When oxygen-deficient Ga-doped rutile TiO2 (2 Ti-site Ga and 1 O vacancy in 8 f.u.) ((110) film strained to lattice-match MoO2, minimum-energy configuration among those sampled, P1 space group) is calculated with r2SCAN+rVV10 (remark: not checked against measurements; for one orientation of the dopants; the film keeps a shear from its dopants' order), the in-plane strain imposed via the basal lattice parameter (positive = tensile) is 5.84 % and the strain applied to the film plane via the c lattice parameter (tension positive) is -6.49 %.
We ran DFT-LDA on rutile TiO2 with 2 Al for Ti and 1 O vacancy in 8 formula units (lowest arrangement found, (110) film clamped to the lattice of RuO2, space group Cm) (remark: not checked against measurements; the film keeps a shear from its dopants' order) and found that its in-plane strain imposed via the basal lattice parameter (positive = tensile) is -1.63 % and its strain applied to the film plane via the c lattice parameter (tension positive) is 5.13 %.